First-principles data

r²SCAN predicts that BaPd5P3 (Cmcm, No. 63) has a resistivity at 300 K of 87.9 μΩ cm.
r²SCAN gives gamma-MoC (P-6m2) a resistivity at 300 K of 8.4 μΩ cm. As measured, MoC (hexagonal) has a resistivity of 50 μΩ cm.
r²SCAN predicts that Zr3PbO (Cmcm, No. 63) has a resistivity at 300 K of 132.7 μΩ cm.
r²SCAN gives LaPt2B (P6_222, No. 180) a resistivity at 300 K of 48.7 μΩ cm.
r²SCAN predicts that Zr8ON2 (C2/m, No. 12) has a resistivity at 300 K of 69.3 μΩ cm.
GGA-PBEsol gives ScHf6N8 (Fm-3m, No. 225) a resistivity at 300 K of 14.2 μΩ cm.
r²SCAN gives SrCa3Si4 (Pmm2) a resistivity at 300 K of 46.3 μΩ cm.
r²SCAN gives Ag2Au8In (C2/m, No. 12) a resistivity at 300 K of 7.7 μΩ cm.